Computed values

Ni2PtCo in R-3m by LDA → density of states within about 0.2 eV of the Fermi level 1.216 states/eV per atom, mean Fermi velocity 3.084 10⁵ m/s, spin polarisation near the Fermi level -71.10 %, largest spin moment on one atom 1.816 μB
Sn2CdAg5 in Pmm2, +1% uniaxial strain parallel to [100] by r2SCAN → density of states within about 0.2 eV of the Fermi level 0.230 states/eV per atom
NiCoMn2 in P4/mmm by PBEsol → density of states within about 0.2 eV of the Fermi level 0.883 states/eV per atom, mean Fermi velocity 2.487 10⁵ m/s, spin polarisation near the Fermi level 43.95 %, largest spin moment on one atom 3.181 μB
AlVO3 in R32 by SCAN (remark: doubtful: the average over energy may be far from the value at the Fermi level itself, and can even change the other way) → density of states within about 0.2 eV of the Fermi level 0.521 states/eV per atom
ordered PtGe0.5Si0.5 in P4/mmm by PBE → density of states within about 0.2 eV of the Fermi level 0.497 states/eV per atom, mean Fermi velocity 6.499 10⁵ m/s
AgNiV2Sc2 in P4/mmm by PBEsol → density of states within about 0.2 eV of the Fermi level 1.044 states/eV per atom
MoTa2GeSi5 in Cm by PBE → density of states within about 0.2 eV of the Fermi level 0.239 states/eV per atom
ReMo2WTe8, freestanding sheet by PBE → density of states within about 0.2 eV of the Fermi level 0.274 states/eV per atom, spin polarisation near the Fermi level 9.64 %, largest spin moment on one atom 0.333 μB
Ba4BiSb in I4mm by r2SCAN+D3(BJ) → density of states within about 0.2 eV of the Fermi level 0.486 states/eV per atom
D022 Al3Nb in I4/mmm by LDA (VWN) → density of states within about 0.2 eV of the Fermi level 0.134 states/eV per atom
TiZrCN in P4/mmm, +1.5% uniaxial strain along [100] by r2SCAN → density of states within about 0.2 eV of the Fermi level 0.319 states/eV per atom, mean Fermi velocity 6.376 10⁵ m/s, energy relative to the unstrained cell 3.101 meV/atom, uniaxial stress, positive in tension 6.008 GPa
NbTaAsP in Imm2 by PW91 → density of states within about 0.2 eV of the Fermi level 0.143 states/eV per atom